Computed values

Crystal, Symmetry, Case, Theory, Remark, γ_surf [J/m²]
TiSnS3Se, Imm2, "(110) surface, 5.0 Å film", optB88-vdW, doubtful: it includes the strain energy of another functional's geometry, 0.43
MgLaPd2Al, P4/nmm, "(100) surface, 8.5 Å slab", WC, doubtful: it includes the strain energy of another functional's geometry, 1.22
Ta3Mo, P21/m, "(010) surface, 9.2 Å slab", r2SCAN, -, 2.68
Ag4SnSb, P4/mmm, "(101) surface, 13.6 Å slab", PET-OMat-S (machine-learned potential), -, 0.52